DFT results

| formula | case | method | core-level Pt 4f7/2 binding energy (from the Fermi level, calibrated to one measured line) [eV] | core-level Pt 4f7/2 binding-energy shift (relative to the substrate's own line) [eV] | initial-state part of the Pt 4f7/2 shift (relative to the substrate's own line) [eV] | final-state (screening) part of the Pt 4f7/2 shift (relative to the substrate's own line) [eV] |
|---|---|---|---|---|---|---|
| adsorbate-free Pt(111) | surface Pt atom (bonded to 9 Pt, and to O of the adsorbate; level with the adsorbate-free surface's top heavy atom; one of 2 alike) beside intact adsorbed OH, coverage 0.94 per nm² | r²SCAN ΔSCF on r²SCAN+rVV10 geometries | 71.13 | 0.07 | -0.01 | 0.08 |